crystal  space group  case  method  remark  result  experimental value
CuMgP2O7  P-1  (001) surface plane  r2SCAN+U+rVV10  -  surface energy 0.94 J/m^2  -
Bi2GeO5  Cmc2_1  -  HSE06  -  total magnetic moment per atom 0.00 Bohr magnetons per atom  -
Hg2SnSe4  I-4  (101) surface plane  r2SCAN+rVV10  may be polar  surface energy 0.48 J/m^2  -
LiAl2Te3I  Cm  -  r2SCAN+rVV10  -  enthalpy of formation -0.75 eV atom⁻¹  -
MgTeO4  P2_1/c  -  HSE06  -  calculated band gap 3.44 eV  -
Zr4Re2N  Fd-3m  -  r2SCAN  -  density 10.42 g/cm3; formation energy ΔEcp relative to the most competing phases 68 meV atom⁻¹; cohesive energy per atom 6.82 eV atom⁻¹; density of states at the Fermi level 0.62 per eV per atom  -
Fe5Ir3  Cmmm  -  r2SCAN  -  cell volume per atom 13.2 Å3/atom  -
Sr4PdBi8  Pmm2  -  r2SCAN+rVV10  -  enthalpy of formation -0.69 eV atom⁻¹  -
Cu15Mg8GeO32  P1  -  r2SCAN+U  -  elastic shear modulus 30 GPa; Young's modulus 81 GPa  -
Na2MnCr2O6  C2/m  (001) surface plane  r2SCAN+U  -  VBM depth below vacuum 1.68 eV  -
Li2Pt3B  P4_332  (110) surface plane  r2SCAN  -  vacuum work function 3.91 eV  -
8H-SiC  P63mc  -  HSE06  -  calculated band gap 2.65 eV  band gap = 2.86 eV (8H, indirect, exciton gap)
Al2SiTe  P-4m2  -  r2SCAN  -  clamped-ion permittivity ε∞ computed with the r2SCAN functional 9.77  -
Si2BAs  I-42d  -  the study of doping limits (r2SCAN, against HSE06's band edges)  -  n-type Fermi-level limit below EC -0.44 eV; p-type doping limit above the VBM -0.01 eV; larger of the n-type and p-type doping limits -0.01 eV  -
GeSCl2  Pnna  -  r2SCAN  -  total magnetic moment per atom 0.00 Bohr magnetons per atom  -
AgCdInSe3  Cm  -  DD-RSH-CAM with spin-orbit coupling  -  calculated band gap 1.06 eV  -